Q: What does r2SCAN on HSE06 geometries give for Os on Al's site in wurtzite AlN (space group P63mc) (charge -2, spin 3/2, about C3v symmetry, nucleus: Al with 4 N at 1.83 to 1.91 Å, 3.36 Å from the atom with the most spin, mean of 3 alike)?
A: The quadrupole coupling eQVzz/h of ²⁷Al is -4.59 MHz and the net spin on the atom (in its Voronoi cell) is 0.012 electrons.